First-principles data

With SevenNet-l3i5 (machine-learned potential), we obtain for WRh (P4/mmm, tetragonal) an average volume per atom of 15 Å³/atom.
Calculations on a Co<sub>3</sub>Ni<sub>2</sub>(11-20) slab (R-3m, rhombohedral) (7.3 Å slab) with GGA-PBEsol yield an electron work function of 4.5 eV.
With r2SCAN+rVV10, we obtain for a neutral Ni vacancy in Zr2PdNiCu2Ga2 (P-4m2) (32-atom cell) an average DOS within approximately ±0.4 eV of the Fermi level of 0.423 states/eV per atom.
Calculations on a MgHf<sub>2</sub>O<sub>5</sub>(001) slab (Cmcm, orthorhombic) (5.2 Å slab) with r²SCAN yield a calculated smallest direct gap of 4.212 eV.
Calculations on CrMnRh6 (P4/mmm) with r²SCAN yield an a of 5.370 Å, a cell length c of 3.789 Å, a ρ<sub>calc</sub> of 11.01 g/cm3, a mean nearest-neighbour distance of 2.669 Å and a mean bond length at the Cr site for 12-fold coordination of 2.674 Å.
With HSE03, we obtain for an ordered Mg<sub>0.5</sub>Hg<sub>0.5</sub>Se(010) slab (Cm, monoclinic) (10.7 Å slab) an electron affinity (EA) of 4.2 eV.
Calculations on Ag substituting for Pd in ScPdNiSi<sub>3</sub> (C2/m, monoclinic) (substituted fraction x = 1/8) with GGA-PBEsol yield an average DOS within approximately ±0.4 eV of the Fermi level of 0.384 states/eV per atom.
Calculations on a Rb<sub>4</sub>HfTe<sub>4</sub>(110) slab (I-42m, tetragonal) (5.2 Å slab) with HSE06 yield an electron affinity (EA) of 1.8 eV.
With r²SCAN, we obtain for Ca<sub>2</sub>CoNi<sub>3</sub>As<sub>4</sub> (P-4m2, tetragonal) an average DOS within approximately ±0.4 eV of the Fermi level of 0.453 states/eV per atom, a spin polarization ratio near the Fermi energy of -6.65 % and a largest single-site spin moment (m<sub>max</sub>) of 1.408 μ_B.
With r2SCAN-L, we obtain for a neutral He interstitial in Hf2FeSi2 (C2/m) (30-atom cell) an average DOS within approximately ±0.4 eV of the Fermi level of 0.531 states/eV per atom.
Calculations on Rb<sub>2</sub>CdSbH (P2<sub>1</sub>/m, monoclinic) with r²SCAN yield an a of 7.576 Å, a b-axis lattice constant of 4.767 Å, a cell length c of 10.15 Å, a ρ<sub>calc</sub> of 3.886 g/cm3, a mean nearest-neighbour distance of 2.563 Å and a conventional unit cell angle β of 108.8 deg.
With RPA@r2SCAN, we obtain for ordered Mg<sub>0.25</sub>Zn<sub>0.5</sub>Cd<sub>0.25</sub>O (Pmmm, orthorhombic) (remark: doubtful: it includes the strain energy of another functional's geometry) a mixing energy relative to MgCd<sub>3</sub>O<sub>4</sub> and MgZn<sub>3</sub>O<sub>4</sub> in the Pmmm structure of 36.37 meV atom⁻¹.
With GGA-PBEsol, we obtain for Cr substituting for vanadium (9-fold site) in V<sub>3</sub>Al (P4/mmm, tetragonal) (substituted fraction x = 1/24) a substitution energy of 0.3 eV.
With GGA-PBEsol, we obtain for Zr<sub>4</sub>Pd<sub>3</sub>PtSnGeSi<sub>2</sub> (Cm, monoclinic) an average electron effective mass of 0.63 m_e.
Calculations on a neutral Ti-site vacancy (site 2 of 2) in Ti<sub>6</sub>ZnBi (P-6m2, hexagonal) (supercell size: 24 atoms, reference: pure elements) with WC (remark: doubtful: it includes the strain energy of another functional's geometry) yield an E<sub>f</sub> of 1.5 eV.
Calculations on BaSrNiSbO<sub>6</sub> (F-43m, cubic) with TM (remark: doubtful: the cell and its end members may not have kept one structure) yield a mixing energy relative to Ba<sub>2</sub>NiSbO<sub>6</sub> and Sr<sub>2</sub>NiSbO<sub>6</sub> in the Fm-3m structure of 7.106 meV atom⁻¹.
With r²SCAN, we obtain for Ti substituting for Mo in MoAl<sub>5</sub> (P6<sub>3</sub>22, hexagonal) (substituted fraction x = 1/6) an average DOS within approximately ±0.4 eV of the Fermi level of 0.259 states/eV per atom.
Calculations on the (100) surface of Zr8Au (I4/mmm) (4.8 Å film) with HISS yield an electron work function of 3.4 eV.
With MACE-MPA-0 (machine-learned potential), we obtain for a SrIrSi(100) slab (P4/nmm, tetragonal) (10.2 Å slab) a γ<sub>surf</sub> of 0.9 J m⁻².
Calculations on Pt substituting for Pd (next to 8 Au and 4 Pd) in Pd3Au4Bi (I4/mmm) (1 in 15) with r²SCAN yield an a of 4.107 Å, a cell length c of 16.81 Å, an average of the 12 shortest interatomic distances from the doping site of 2.848 Å and an atomic volume change ΔΩ/Ω<sub>0</sub> of 0.038 %.
Calculations on WHfTiS<sub>6</sub> (P312, trigonal) with LDA (remark: doubtful) yield an average volume per atom of 18 Å³/atom.
With SevenNet-0 (machine-learned potential), we obtain for a Mg<sub>2</sub>Pt<sub>3</sub>Al(010) slab (Cmmm, orthorhombic) (18.5 Å slab) a γ<sub>surf</sub> of 1.3 J m⁻².
Calculations on the (100) surface of CuInSn (P4/nmm) (11.2 Å film) with N12 yield an electron work function of 3.9 eV.
With r2SCAN+D3(BJ)-ATM, we obtain for an ordered In<sub>0.75</sub>Ga<sub>0.25</sub>P<sub>0.5</sub>Sb<sub>0.5</sub>(11-20) slab (R3m, rhombohedral) (4.3 Å slab) an electron affinity (EA) of 3.6 eV.
With r2SCAN+rVV10, we obtain for a NbRhCuIn(110) slab (F-43m, cubic) (8.9 Å slab) a γ<sub>surf</sub> of 2.0 J m⁻².
Calculations on a TiTaMo<sub>2</sub>(110) slab (P4mm, tetragonal) (11.1 Å slab) with mBEEF yield an electron work function of 4.6 eV.
With MS-B86bl, we obtain for Hg substituting for Ga (12-fold site) in Y<sub>7</sub>Ga<sub>3</sub>N<sub>2</sub> (P2/m, monoclinic) (substituted fraction x = 1/6) an average DOS within approximately ±0.4 eV of the Fermi level of 0.451 states/eV per atom.
Calculations on Tl2AlGaSe4 (I-42m) with HSE06 yield an average volume per atom of 27 Å³/atom.
With HSE06, we obtain for LiHoSe<sub>2</sub> (R-3m, rhombohedral) a net magnetic moment μ of 1.0 μB/atom.
With GGA-PBEsol, we obtain for the (100) surface of CdZnO2 (Pna21) (5.9 Å film) an E<sub>vac</sub> − E<sub>VBM</sub> of 5.7 eV.
Calculations on Ti<sub>4</sub>InGeN<sub>2</sub> (P-6m2, hexagonal) with r2SCAN+rVV10 yield an average DOS within approximately ±0.4 eV of the Fermi level of 0.518 states/eV per atom.
Calculations on LiPb<sub>5</sub>Cd<sub>2</sub>Te<sub>8</sub> (P1, triclinic) (far configuration) with LDA yield a calculated E<sub>LUMO</sub> − E<sub>HOMO</sub> of 0.000 eV.